Computed values

Within CCSD(T)//ωB97X-D3(BJ), the gas-phase ion-pair formation e⁻ + AlPhCl → AlPh⁺ + Cl⁻ + e⁻ (remark: not checked against measurements) is found to have a thermochemical threshold Eth(0 K) of 7.72 eV. Within hybrid DFT (HSE06), interstitial Ta (Ta_i) in diamond cubic Si (space group Fd-3m) (in the lowest form on its migration path) (remark: the same calculation in r2SCAN missed its lab check) is found to have a lowest principal value of the force dipole tensor at defect charge q = 0 (positive when it dilates the crystal) of 3.4 eV, a median of the three elastic dipole tensor eigenvalues for the defect with charge 0 (positive when the crystal tends to expand) of 3.4 eV and a P1 in the 0 charge state (elastic dipole principal values ordered P1 ≥ P2 ≥ P3, positive for dilatation of the crystal) of 4.9 eV. orthorhombic antipolar HfO2 (space group No. 61, Pbca) containing magnesium on 3.12% of its cation sites and charge-balancing oxygen vacancies on 1.56% of its O sites (clamped to the polar phase's (001) plane at -1% biaxial strain, in its own lowest orientation, one quasi-random Hf31MgO63 cell) was studied in r²SCAN+rVV10, where its CN_eff(Mg) equals 5.9, its average first-shell bond length of Mg equals 2.118 angstrom, its CN_eff(Hf) equals 6.8, its average first-shell bond length of Hf equals 2.124 angstrom, its CN_eff(O) equals 3.4 and its average first-shell bond length of O equals 2.122 angstrom. The etch step (*O)2SiF2 + CF2(g) → (*O)SiF2-CF2-*O (CF2 inserting into the Si-O back bond; once the site has reacted with 1 HF) on α-cristobalite SiO2(101) with 4.9 single silanols per nm² (1.63 nm² cell) was studied in HSE06-D3(BJ)//r²SCAN+rVV10 (remark: r2SCAN+rVV10 missed its lab check on barriers), where its intrinsic activation energy (relative to the adsorbed reactant) equals 0.65 eV, its transition state energy with respect to the separated reactants equals 0.27 eV and its reverse barrier equals 1.24 eV. Within DFT (r2SCAN), Ti on Hf's site next to interstitial H in monoclinic HfO2 (space group P21/c) (charge +1, C1 symmetry, local vibrational mode: the highest of 2, mainly a stretch of O-H) is found to have a 1D anharmonic fundamental frequency along this mode of 3405 cm^-1, a ν_anh(0→2) of 6628 cm^-1, an anharmonic v = 0 → 1 transition wavenumber on deuteration (H → D) of 2510 cm^-1, an anharmonic isotopic frequency ratio ν_H/νD of 1.356 and a percentage change in wavenumber from harmonic to anharmonic of -4.9 %. the reaction Ni(Cp)* + O* → Ni* + cyclo[CH(O)CHCHCHCH]* on Ni(111) was studied in harmonic transition-state theory on rev-vdW-DF2 (remark: this method missed its lab check on barriers; the path may rise further; only an estimate, as no saddle converged), where its log10 of the forward rate coefficient in s⁻¹ per surface site at 200 °C, for unit coverages of the reactants equals -3.9, its log10 of the forward rate coefficient in s⁻¹ per surface site at 300 °C, for unit coverages of the reactants equals -1.2, its log10 of the forward rate coefficient in s⁻¹ per surface site at 400 °C, for unit coverages of the reactants equals 0.6 and its log10 of the reverse rate coefficient in s⁻¹ per surface site at 300 °C, for unit coverages of the reacting species equals 10.4. Within LC-ωPBE-D3(BJ)/SMD//B3LYP-D4, the aqueous-phase reaction of OH⁻ with SiH2(OH)-SiH2OH (Si cluster model) that breaks the Si-Si bond (3 further explicit waters, etchant at 1 mol/L, associative path) (remark: this method missed its lab check) is found to have a Gibbs free energy change from the separated reactants to the product complex at 25 °C of -127.0 kJ mol⁻¹. H_i in low-density a-InGaZnO4 (ρ = 5.53 g/cm³) (Fermi level at the conduction band minimum, against ½H2) was studied in HSE06 (relaxed in HSE06) (remark: a learned potential made the glass; not checked against measurements), where its SD of E_form over sites (charge state +1) equals 0.25 eV and its site-to-site spread (1σ) in the formation energy of the -1 state with only the hydride counted for the -1 state equals 0.31 eV. One Ne atom in Si28B24N54C8H10 model of amorphous SiBCN with 8 at.% hydrogen (at one cell's bottleneck, in a ring of 7 Si, 2 B and 9 N atoms, centred 1.73 Å from the nearest atom of the undisturbed glass, closest contact Ne to H 1.84 Å) was studied in r²SCAN on r²SCAN+rVV10 geometries (remark: not checked against measurements; the glass is a bond-switching model; the top is approximate, as no saddle converged), where its overall permeation barrier along the optimal minimum-energy path (MEP) through the glass, referenced to the isolated gas species equals 0.20 eV and its ETS − E_min for diffusion (TS: highest point of the easiest path through the glass, min: lowest-energy site) equals 0.27 eV. Within transition-state theory on r²SCAN+rVV10, the reaction Hf(NMe2)4 → C8H23HfN4* + H* (by C-H scission, on the surface's metal atoms; Hf(NMe2)4 = tetrakis(dimethylamido)hafnium) on (2×1)-O/Mo(110) with 1/2 ML of O at 3-fold sites (1.12 nm² cell, gas at 10 Pa) (remark: this method missed its lab check on sticking probabilities; a lower path may exist; crowded by its periodic images; other bonds change too; with estimated vibrations) is found to have a decadic logarithm of the reverse reaction rate constant, k in s⁻¹, at 250 °C of 9.6 and a log10 of the probability of reaction per gas-surface collision at 250 °C of 0.0. the gas-phase dissociative electron attachment e⁻ + Cu(acac)(CNMe) → Cu(acac) + CNMe⁻ (as loosely held pieces) (CNMe: methyl isocyanide, acac: acetylacetonato) was studied in B2GP-PLYP-D3(BJ)//ωB97X-D3(BJ) (remark: not checked against measurements), where its thermochemical threshold Eth(0 K) equals 2.10 eV. Ge impurity in MoSi2 (space group I4/mmm) (rich limits set by the pure elements or spontaneous vacancies, ignoring other compounds) was studied in optB86b-vdW on r²SCAN geometries (remark: not checked against measurements; may not be converged with the cell's size; a lower, disordered structure isn't counted; this route is in doubt), where its Mo-rich equilibrium activation enthalpy of interstitial diffusion, with its most stable site as the zero of energy equals 6.57 eV and its Si-rich equilibrium activation enthalpy of interstitial diffusion, with its most stable site as the zero of energy equals 5.88 eV. Antisite Si on the N sublattice (Si_N) in β-Si3N4 (charge +2, spin 1/2, on the N site with 3 Si at a mean 1.73 Å, about C1 symmetry, nucleus: Si with 1 N at 1.88 Å and 3 Si at 2.21 to 2.33 Å, part of the defect and with the most spin) was studied in r²SCAN on HSE06 geometries, where its spin density integrated over the atom's Voronoi cell equals 0.317 electrons. A Br atom (bonded to 3 Ru of the surface; one of 2 alike) of reacted SiBr4 (split into Br2Si (on O and Ru) and 2 × Br (on Ru)) on Ru(0001) slab with an ordered (2×2) overlayer of O adatoms in threefold hcp positions (¼ monolayer) (coverage 0.99 per nm²) was studied in RPBE ΔSCF on r²SCAN+rVV10 geometries (remark: not checked against measurements; other products may be lower), where its Br 3d5/2 binding energy shift relative to Br bonded to Si in gas-phase SiBr4 (work function of the adsorbate-free surface added) equals -2.38 eV. Tricarbonyl(cycloheptatriene)molybdenum adsorbed on a full inhibitor layer of butanethiol (bound by BuSH → C4H9S* + ½ H2; 5.6 per nm²) on TiN(100) (clean surface) (1.78 nm² cell) was studied in r²SCAN+rVV10 (remark: not checked against measurements; its electronic state is in doubt; the reference layer relaxed to a lower form), where its molecular adsorption energy (negative if bound) equals -0.45 eV. Within r²SCAN+rVV10, a free-standing (110) slab of polar orthorhombic (Pca21) Hf0.5Zr0.5O2 with 8 cation layers (polar axis c, Hf and Zr in alternate planes, with 5 H2O taken up on each face per 37 Å² cell) (remark: not checked against measurements) is found to have a ⟨M–O⟩ bond length of 3-coordinated surface O atoms of 2.09 angstrom, an average Bader charge of 3-fold coordinated surface O of -1.31 e, a ⟨dM–OH⟩ for 1-coordinate surface OH of 2.12 angstrom, a mean Bader charge of surface μ_1-OH of -0.69 e, a mean cation–OH bond distance for 2-fold coordinated OH at the surface of 2.19 angstrom and an average Bader charge per surface OH group with 2 cation neighbors of -0.70 e.